Within DFT-LDA, NaMnBi in No. 129 (-1.5% isotropic strain within the (110) plane) (remark: doubtful: the gap is so narrow that the bands may be inverted) is found to have an electron effective mass m* of 1.25 m_e.
Within TPSS, IrTe$_{2}$ (iridium ditelluride) in No. 12 is found to have an electronic density of states near the Fermi level (within about 0.2 eV) of 0.212 states/eV per atom.